Calculated properties

[rev-vdW-DF2] Ir(111) surface with a (2×2) overlayer of O in fcc hollows at 0.25 ML coverage, band of the symmetric Ir-O stretch of OH bonded to two Ir (one mode per cell) at the reacting site after the step RuCp2 → C10H9Ru* + H* (RuCp2 dissociates at a C-H bond of a ring), simulation cell of 1.0 nm² (remark: the product may have lower forms): average bond length for the stretching mode = 2.153 Å
[DFT (PBEsol)] amorphous InGaZnO4 with 6.9 OH per nm², band of the O-H stretch of hydrogen-bonded OH bonded to two Zn (one mode per cell) at the reacting site before the step O-H* + O-AlMe2* → (O)2AlMe* + CH4 (earlier: AlMe3 monomer binds at O-H and loses Me as CH4), 1.2 nm² cell (remark: one small patch, and a learned potential made the glass): average bond length for the stretching mode = 0.995 Å